Computed values

We ran harmonic transition-state theory on optB88-vdW//rev-vdW-DF2 on the reaction SiHI3* → SiHI2* + I* on Si-terminated Mo3Si(110) (remark: the same calculation in rev-vdW-DF2 missed its lab check on barriers; it probably has a faster way to split) and found that its log10 of the forward rate coefficient in s⁻¹ at 200 °C is 9.1, its log10 of the forward rate coefficient in s⁻¹ at 300 °C is 9.7, its log10 of the forward rate coefficient in s⁻¹ at 400 °C is 10.1, its common logarithm of the rate constant of the back reaction in s⁻¹ per site, at 300 °C and unit coverages is 5.7 and its log10 of the reaction probability per incident gas molecule at 300 °C is 0.0.
We ran optB88-vdW//rev-vdW-DF2 on the reaction Al(C2H5)2* + RhCl(PF3)2* → Al(C2H5)2Cl* + Rh(PF3)2* on Al/Rh-terminated RhAl(110) (remark: the same calculation in rev-vdW-DF2 missed its lab check; only an estimate, as no saddle converged) and found that its E$_{a}$ relative to separately adsorbed reactants is 0.17 eV.
When N$_{i}$ in beta-silicon carbide is calculated with DD-RSH-CAM (remark: a lower state may be missing; a charge may not be stable; this method missed its lab check), the lower end of the stable charge-state range is -1 e.
We ran scalar-relativistic r2SCAN on an isolated system of one neutral copper atom and one neutral iridium atom (lowest electronic state found, interaction energy divided by the bare nuclear Coulomb repulsion) (remark: not checked against measurements) and found that its screening function of the repulsive pair potential at 0.35 Å is 0.0852, its screening function of the repulsive pair potential at 0.4 Å is 0.0659, its screening function of the repulsive pair potential at 0.45 Å is 0.0520, its screening function of the repulsive pair potential at 0.5 Å is 0.0415, its screening function of the repulsive pair potential at 0.6 Å is 0.0264 and its screening function of the repulsive pair potential at 0.7 Å is 0.0166.
When the reaction MoOF4 → MoOF3* + F* on bare platinum(111) (lateral cell area: 1.07 nm²) is calculated with RPBE//r2SCAN+rVV10 (remark: not checked against measurements; its electronic state is in doubt; the product is barely a minimum), the ΔE$_{rxn}$ (separated reactants → adsorbed products) is 1.51 eV.
When the La$_{Hf}$–V$_{O}$ center in baddeleyite-type hafnium oxide (O site surrounded by 3 Hf atoms averaging 2.08 Å away, m$_{tot}$(q = 0) = 1 μB, m$_{tot}$(q = -1) = 0 μB) is calculated with DD-r2SCAN (remark: the host also self-traps holes; such values missed their lab check), the photoluminescence linewidth at 0 K for recombination of a valence-band hole with the defect in charge state -1 is 0.48 eV.
When the gas-phase dissociation Mo(EtCp)(CO)(NO) → Mo(CO)(NO) + EtCp is calculated with r2SCAN-D4//ωB97X-D3(BJ) (remark: not checked against measurements; the double hybrid and the other functionals disagree; a ground state's spin is unsure), the bond strength (BDE, 0 K) is 4.31 eV.
When gaseous IrO(OH)2 (name: dihydroxooxoiridium) is calculated with ωB97M-V//ωB97X-D3(BJ), the energy of the optimised cation relative to the vertically ionised molecule is -0.34 eV.
We ran DFT-r2SCAN on the antiphase domain boundary on (110) in ruthenium aluminide (Pm$\bar{3}$m) (R = 1/2[1$\bar{1}$1], after in-plane sliding away from the ideal structure) (remark: rough) and found that its excess volume per unit fault area, ΔV/A is 0.17 angstrom.
When an O atom (bonded to 3 In; 2.90 Å from the defect) at an O vacancy (charge 0; the missing O was bonded to 2 In, 1 Ga and 1 Zn; nearest metals In at 1.4 Å, Ga at 1.7 Å, Zn at 2.5 Å, In at 2.5 Å and In at 3.7 Å) in amorphous In-Ga-Zn oxide (In:Ga:Zn = 3:1:1) is calculated with DFT-r2SCAN (remark: not checked against measurements; a learned potential made the glass; with the core hole its sign may differ), the O 1s binding energy shift without final-state effects, relative to the O average in the defect-free film is -0.12 eV and the initial-state O 1s core-level binding energy shift relative to the same atom in the defect-free structure is 0.12 eV.
We ran r2SCAN molecular dynamics on a primary O recoil in magnesium oxide (Fm$\bar{3}$m) (T = 0 K, 184 atoms, CN = 6 (Mg), initial velocity along [0.2 -0.44 1], 26° off the PKA→bonded neighbor vector, impact parameter b = 0.8 Å to Mg 4.6 Å ahead) (remark: this method missed its lab check in oxides; from the kinematics of one head-on collision with a free atom) and found that its threshold H ion energy for any lasting displacement damage is 184 eV, its threshold He ion energy for any lasting displacement damage is 64.0 eV, its threshold B ion energy for any lasting displacement damage is 42.6 eV, its threshold F ion energy for any lasting displacement damage is 41.3 eV, its threshold Ar ion energy for any lasting displacement damage is 50.2 eV and its threshold As ion energy for any lasting displacement damage is 70.7 eV.
We ran DFT-r2SCAN on an O atom (neighbours Zn at 1.96 Å (which has 4 O), Zn at 2.03 Å (4 O), In at 2.08 Å (3 O), Zn at 2.22 Å (5 O); 3.09 Å from the defect) at an O vacancy holding one H (charge +1; as H on metal; the missing O was bonded to 1 In, 1 Ga and 1 Zn; nearest metals In at 2.0 Å, Zn at 2.0 Å, Ga at 3.4 Å, In at 3.6 Å and Zn at 4.1 Å) in amorphous InGaZnO4 of low density (4.75 g/cm³) (remark: such values missed their lab check; a learned potential made the glass; the sign means little, as η is near 1) and found that its ¹⁷O QCC (C_Q) is 2.76 MHz and its η (EFG) is 0.95.
When the gas-phase reaction Al(NMe2)2(OH) → Al(NMe2)(OH) + NMe2 is calculated with CCSD(T)//PBE0-D3(BJ) (remark: not checked against measurements), the enthalpy of bond dissociation at 298 K is 381.9 kJ mol⁻¹.
When the reaction NiCp2 → Ni(C5H5)* + C5H5* (NiCp2 = bis(cyclopentadienyl)nickel) on bare ruthenium(0001) (lateral cell area: 1.01 nm²) is calculated with RPBE//r2SCAN+rVV10 (remark: r2SCAN+rVV10 missed its lab check on barriers; a higher saddle may lie on the way; crowded by its periodic images; the adsorbed molecule has a nearly broken bond), the reaction barrier from the adsorbed state is 0.26 eV.
We ran transition-state theory on optB88-vdW//r2SCAN+rVV10 on the reaction phenol → C6H5O* + H* (by C-H scission) on bare Cu(111) (0.88 nm² cell, gas at 10 Pa) (remark: r2SCAN+rVV10 missed its lab check on sticking probabilities; assumes that the H is carried off; with estimated vibrations) and found that its log10 of the net rate per site in s⁻¹ at 150 °C, for this reaction in the absence of competing ones is -8.5, its log10 of the net rate per site in s⁻¹ at 250 °C, for this reaction in the absence of competing ones is -7.0, its log10 of the net rate per site in s⁻¹ at 350 °C, for this reaction in the absence of competing ones is -5.9 and its log10 of the net rate per site in s⁻¹ at 450 °C, for this reaction in the absence of competing ones is -5.0.
We ran DFT-PBEsol on vacancy-assisted diffusion of substitutional carbon on oxygen sites in wurtzite zinc oxide (path: the lowest for long-range travel, charge 0) (remark: a rival form or path lies close; not checked against measurements) and found that its pressure derivative of the migration barrier, dE_m/dP is 4.7 Å³, its biaxial strain sensitivity of the activation energy for migration, (001) plane, tension positive is 83 meV/%, its smallest signed change in migration barrier per unit tensile strain over all orientations, uniaxial stress along [100] is -41 meV/% and its upper limit over orientations of the slope of hopping barrier versus tensile strain, uniaxial loading along [100] is 88 meV/%.